Compound & Space group & Case & Theory & Remark & Result & measured \\
\hline
Ta2NbW4 & Cm & neutral Nb-on-Ta antisite (14-fold site), 28-atom cell & OFR2 & - & N(E) within ~0.4 eV of E$_{F}$ 0.667 states/eV per atom & - \\
AgBGeO4 & I-4 & (100) surface, 12.1 Å film & DFT-r2SCAN & - & mean NN distance 1.626 angstrom; vertical distance between the film's topmost and bottommost nuclei 14.93 angstrom; smallest interatomic separation 1.325 angstrom & - \\
Ga1 In1 Se2 Te2 & P1 & - & DFT-PBEsol & - & hole eff. mass (directional harmonic avg.) 0.261 m₀ & - \\
Bi3 In1 S6 & P2$_{1}$/m & - & MACE-MPA-0+D3(BJ) (machine-learned potential) & - & volume 23.4 Å³ per atom & - \\
VW5Mo6 & Immm & Pb substituting for Mo (next to 2 V and 6 W), 1 in 12 & DFT-PBEsol & doubtful: it relaxed to a cell whose proportions differ from the given one's by over 8% & N(E) within ~0.4 eV of E$_{F}$ 0.571 states/eV per atom & - \\
Ru3Ir2Co & P-3m1 & (10-10) surface, 4.6 Å film & r2SCAN+rVV10 & - & WF 4.89 eV & - \\
Bi2 S3 Sb2 Te3 & - & neutral Te vacancy defect (Vac$_\text{Te}$) (6-fold site) in a sheet, 20-atom cell, chemical potentials of the pure elements & SCAN+rVV10 & - & E$_{f}$ 1.36 eV & - \\
Se4 Ti5(001) slab & I4/m & t$_{film}$ = 5.1 Å & DFT-HSE06 & - & calculated E$_{gap}$ 0.00 eV & - \\
ordered MoS$_{1.5}$Se$_{0.5}$ & R3m & P-for-Se substitution (P$_\text{Se}$) (site 1 of 2), 1/6 substitution & r2SCAN+D3(BJ) & - & calculated electronic gap between occupied and empty levels 0.000 eV & - \\
Cu1 Fe1 Pd1 Pt1 & I$\bar{4}$m2 & - & r2SCAN+rVV10 & - & N(E) within ~0.4 eV of E$_{F}$ 0.396 states/eV per atom; spin polarisation in the vicinity of the Fermi level -39.06 %; largest on-site spin moment 3.455 μ_B & - \\
B1 F1 S1 & Amm2 & Cl-for-S substitution (Cl$_\text{S}$), 1/8 substitution & DFT (LDA) & doubtful & M$_{tot}$ per cell 0.494 μ_B; largest on-site spin moment 0.142 μ_B & - \\
Ba1 O3 Ti1 & C222$_{1}$ & - & vdW-DF3-opt2 & - & calculated width of the largest electronic gap close to E$_{F}$ 2.108 eV; calculated electronic gap between occupied and empty levels 2.108 eV & Ba1 O3 Ti1 (P4mm): band gap = 3.2 eV (undoped) \\